Calculated properties

crystal; case; method; result
[MoO2(C6H5O)(OH)(H2O)2](aq); "distorted octahedral, singlet, ligand bound by 1 phenolic O; ligand, in any protonation state: phenolate"; B3LYP-D4/C-PCM with no outer waters; "bond length from Mo to the ligand's phenolic O 1.933 Å; Mo–O_oxo distance 1.709 angstrom; Mo–O distance to the hydroxido ligand 1.931 angstrom; r_min(Mo–O_water) 2.373 angstrom; d_max(Mo–OH2) 2.383 angstrom"
[MoO3(C9H6NO)(H2O)]⁻ anion in water; "distorted octahedral, singlet, ligand bound by 1 phenolic O and 1 ring N; ligand, in any protonation state: 8-hydroxyquinolinate"; B3LYP-D4/C-PCM with no outer waters; "bond length from Mo to the ligand's phenolic O 2.113 Å; d(Mo–N_ring) 2.343 angstrom; shortest bond length from Mo to oxo 1.739 Å; longest bond length from Mo to oxo 1.749 Å; Mo–O(water) bond distance 2.502 angstrom"